[r²SCAN+U] SrMo3(BO3)4 (space group P1): maximum phonon frequency = 1445 cm-1, highest long-wavelength LO phonon frequency ω_LO = 1442 cm-1, first moment of the normalized phonon density of states = 521 cm-1, Debye temperature from the mean lattice vibrational frequency = 1000 K, maximum phonon gap width Δω_max = 181 cm-1, zero-point energy = 96.9 meV per atom
[r²SCAN+rVV10] pseudocubic CdIn2Se4: maximum phonon frequency = 239 cm-1, highest long-wavelength LO phonon frequency ω_LO = 237 cm-1, first moment of the normalized phonon density of states = 132 cm-1, Debye temperature from the mean lattice vibrational frequency = 254 K, maximum phonon gap width Δω_max = 15 cm-1, zero-point energy = 24.6 meV per atom
[r²SCAN+U] ZnMnP2O7 (space group P2_1/c): maximum phonon frequency = 1234 cm-1, highest long-wavelength LO phonon frequency ω_LO = 1233 cm-1, first moment of the normalized phonon density of states = 480 cm-1, Debye temperature from the mean lattice vibrational frequency = 921 K, maximum phonon gap width Δω_max = 197 cm-1, zero-point energy = 89.3 meV per atom
[r²SCAN+U] NaFeF3 (space group Cmcm): maximum phonon frequency = 515 cm-1, highest long-wavelength LO phonon frequency ω_LO = 515 cm-1, first moment of the normalized phonon density of states = 238 cm-1, Debye temperature from the mean lattice vibrational frequency = 456 K, maximum phonon gap width Δω_max = 0 cm-1, zero-point energy = 44.2 meV per atom
[DFT (r2SCAN)] CoNi7 (space group Fm-3m): maximum phonon frequency = 305 cm-1, first moment of the normalized phonon density of states = 213 cm-1, Debye temperature from the mean lattice vibrational frequency = 409 K, maximum phonon gap width Δω_max = 0 cm-1, zero-point energy = 39.7 meV per atom, isochoric specific heat capacity (298 K) = 0.387 kJ/(kg K)
[DFT (r2SCAN)] AgCr2Se4 (space group Fd-3m): maximum phonon frequency = 264 cm-1, first moment of the normalized phonon density of states = 158 cm-1, Debye temperature from the mean lattice vibrational frequency = 302 K, maximum phonon gap width Δω_max = 0 cm-1, zero-point energy = 29.3 meV per atom, isochoric specific heat capacity (298 K) = 0.313 kJ/(kg K)
[r²SCAN+rVV10] AcSI (space group R-3m): maximum phonon frequency = 283 cm-1, highest long-wavelength LO phonon frequency ω_LO = 279 cm-1, first moment of the normalized phonon density of states = 127 cm-1, Debye temperature from the mean lattice vibrational frequency = 244 K, maximum phonon gap width Δω_max = 70 cm-1, zero-point energy = 23.6 meV per atom
[r²SCAN+rVV10] Ba2P7Cl (space group P21/m): maximum phonon frequency = 486 cm-1, highest long-wavelength LO phonon frequency ω_LO = 485 cm-1, first moment of the normalized phonon density of states = 226 cm-1, Debye temperature from the mean lattice vibrational frequency = 433 K, maximum phonon gap width Δω_max = 54 cm-1, zero-point energy = 42.0 meV per atom
[r²SCAN+U] norrishite (KLiMn2Si4O12): maximum phonon frequency = 1123 cm-1, first moment of the normalized phonon density of states = 475 cm-1, Debye temperature from the mean lattice vibrational frequency = 911 K, maximum phonon gap width Δω_max = 144 cm-1, zero-point energy = 88.4 meV per atom, isochoric specific heat capacity (298 K) = 0.718 kJ/(kg K)
[r²SCAN+rVV10] Hg2GeO4 (space group Fddd): maximum phonon frequency = 796 cm-1, highest long-wavelength LO phonon frequency ω_LO = 796 cm-1, first moment of the normalized phonon density of states = 310 cm-1, Debye temperature from the mean lattice vibrational frequency = 595 K, maximum phonon gap width Δω_max = 204 cm-1, zero-point energy = 57.7 meV per atom
[DFT (r2SCAN)] CuInO(PO4) (space group Pnma): maximum phonon frequency = 1174 cm-1, highest long-wavelength LO phonon frequency ω_LO = 1174 cm-1, first moment of the normalized phonon density of states = 438 cm-1, Debye temperature from the mean lattice vibrational frequency = 841 K, maximum phonon gap width Δω_max = 325 cm-1, zero-point energy = 81.5 meV per atom
[r²SCAN+U] MnVO(PO4) (space group P-1): maximum phonon frequency = 1130 cm-1, highest long-wavelength LO phonon frequency ω_LO = 1128 cm-1, first moment of the normalized phonon density of states = 456 cm-1, Debye temperature from the mean lattice vibrational frequency = 874 K, maximum phonon gap width Δω_max = 298 cm-1, zero-point energy = 84.7 meV per atom
[DFT (r2SCAN)] TiSn9O20 (space group C2/m): maximum phonon frequency = 774 cm-1, first moment of the normalized phonon density of states = 385 cm-1, Debye temperature from the mean lattice vibrational frequency = 738 K, maximum phonon gap width Δω_max = 22 cm-1, zero-point energy = 71.5 meV per atom, isochoric specific heat capacity (298 K) = 0.385 kJ/(kg K)
[DFT (r2SCAN)] cerussite (PbCO3) (space group Pnma): maximum phonon frequency = 1509 cm-1, highest long-wavelength LO phonon frequency ω_LO = 1509 cm-1, first moment of the normalized phonon density of states = 486 cm-1, Debye temperature from the mean lattice vibrational frequency = 932 K, maximum phonon gap width Δω_max = 409 cm-1, zero-point energy = 90.4 meV per atom
[r²SCAN+rVV10] BrCl (space group Cmcm): maximum phonon frequency = 283 cm-1, highest long-wavelength LO phonon frequency ω_LO = 281 cm-1, first moment of the normalized phonon density of states = 137 cm-1, Debye temperature from the mean lattice vibrational frequency = 262 K, maximum phonon gap width Δω_max = 0 cm-1, zero-point energy = 25.4 meV per atom
[r²SCAN+U] SrMnTeO6 (space group P312): maximum phonon frequency = 718 cm-1, first moment of the normalized phonon density of states = 394 cm-1, Debye temperature from the mean lattice vibrational frequency = 757 K, maximum phonon gap width Δω_max = 80 cm-1, zero-point energy = 73.3 meV per atom, isochoric specific heat capacity (298 K) = 0.445 kJ/(kg K)
[r²SCAN+rVV10] GdOBr (space group P4/nmm): maximum phonon frequency = 597 cm-1, highest long-wavelength LO phonon frequency ω_LO = 565 cm-1, first moment of the normalized phonon density of states = 225 cm-1, Debye temperature from the mean lattice vibrational frequency = 431 K, maximum phonon gap width Δω_max = 128 cm-1, zero-point energy = 41.8 meV per atom
[DFT (r2SCAN)] Ba5LaO6 (space group C2/m) (remark: may be too low, without LO-TO splitting): maximum phonon frequency = 378 cm-1
[DFT (r2SCAN)] Ba2CaCrO6 (space group Fm-3m): maximum phonon frequency = 761 cm-1, first moment of the normalized phonon density of states = 290 cm-1, Debye temperature from the mean lattice vibrational frequency = 556 K, maximum phonon gap width Δω_max = 64 cm-1, zero-point energy = 53.9 meV per atom, isochoric specific heat capacity (298 K) = 0.444 kJ/(kg K)
[DFT (r2SCAN)] Y3CuGeS7 (space group P63): maximum phonon frequency = 436 cm-1, highest long-wavelength LO phonon frequency ω_LO = 436 cm-1, first moment of the normalized phonon density of states = 210 cm-1, Debye temperature from the mean lattice vibrational frequency = 402 K, maximum phonon gap width Δω_max = 34 cm-1, zero-point energy = 39.0 meV per atom
[DFT (r2SCAN)] CuScSeS (space group C2/m): maximum phonon frequency = 346 cm-1, highest long-wavelength LO phonon frequency ω_LO = 342 cm-1, first moment of the normalized phonon density of states = 182 cm-1, Debye temperature from the mean lattice vibrational frequency = 349 K, maximum phonon gap width Δω_max = 14 cm-1, zero-point energy = 33.9 meV per atom
[DFT (r2SCAN)] Ba3Sc2O6 (space group I4/mmm): maximum phonon frequency = 680 cm-1, highest long-wavelength LO phonon frequency ω_LO = 680 cm-1, first moment of the normalized phonon density of states = 267 cm-1, Debye temperature from the mean lattice vibrational frequency = 512 K, maximum phonon gap width Δω_max = 0 cm-1, zero-point energy = 49.7 meV per atom
[r²SCAN+U] Li5CrCl8 (space group Cmmm): maximum phonon frequency = 397 cm-1, highest long-wavelength LO phonon frequency ω_LO = 393 cm-1, first moment of the normalized phonon density of states = 202 cm-1, Debye temperature from the mean lattice vibrational frequency = 387 K, maximum phonon gap width Δω_max = 0 cm-1, zero-point energy = 37.5 meV per atom
[DFT (r2SCAN)] AlCrSe3 (space group Pnma): maximum phonon frequency = 410 cm-1, first moment of the normalized phonon density of states = 199 cm-1, Debye temperature from the mean lattice vibrational frequency = 382 K, maximum phonon gap width Δω_max = 59 cm-1, zero-point energy = 37.0 meV per atom, isochoric specific heat capacity (298 K) = 0.360 kJ/(kg K)